DFT results

Os(0001) on WO3(010) (monoclinic tungsten trioxide structure) was studied in r2SCAN+rVV10 with HSE06 band edges, where its Schottky barrier Φn equals 0.0663 eV.

Within r2SCAN+rVV10, a SrPd5 (10-10) [P6/mmm]/CaMg2As2 (10-11) [P-3m1] junction is found to have a d_min (film–substrate) of 2.44 angstrom and a dipole potential step across the interface of 2.21 eV.